Simulation summary

| crystal | space group | case | theory | result | experiment |
|---|---|---|---|---|---|
| ZnSiO3 | Imm2 | -1% isotropic strain within the (010) plane | DFT-PBEsol | lattice constant a 2.724 Å; lattice constant b 10.93 Å; lattice constant c 5.809 Å; density 5.432 g/cm³; mean distance to the nearest neighbour 1.822 Å; shortest distance from O to its first shell of neighbours 1.759 Å | unstrained ZnSiO3 (amorphous): density = 3.86 g/cm³ (glass) |
| TiNbO4 | Cmmm | - | WC | formation energy -3.06 eV/atom | - |
| rock-salt InAs | Fm-3m | - | DFT-PBEsol | density 6.994 g/cm³; mean distance to the nearest neighbour 2.824 Å; lattice constant a 5.648 Å; mean distance from the As site to its 6 nearest neighbours 2.824 Å | InAs (cubic, F-43m): density = 5.667 g/cm³ (300 K) |
| Al4Sb3P | P-43m | on the lattice of Ga4Sb3P | DFT-PBEsol | shear modulus (Hill average) 31.83 GPa; Young's modulus (Hill average) 82.36 GPa; elastic constant C11 95.67 GPa; elastic constant C12 51.98 GPa; elastic constant C44 40.96 GPa | - |
| SeI2 | P4_2/mnm | - | DFT (LDA) | volume 38.4 Å³/atom | - |
| Al3As2Sb | Imm2 | uniaxially strained by +2.4% along [100] | PET-MAD-S 1.6+D3(BJ) (machine-learned potential) | lowest optical phonon at the zone centre (negative if imaginary) 78.71 cm⁻¹ | - |
| Ba2ZrPbO6 | P4/mmm | +1% uniaxial strain along [110] | DFT-PBEsol | energy relative to the unstrained cell 0.858 meV/atom; uniaxial stress, positive in tension 1.978 GPa | - |
| GeSi7C8 | R3m | uniaxially strained by -3% along [0001] | PET-OMat-S+D3(BJ) (machine-learned potential) | energy relative to the unstrained cell 16.20 meV/atom; uniaxial stress, positive in tension -16.46 GPa | - |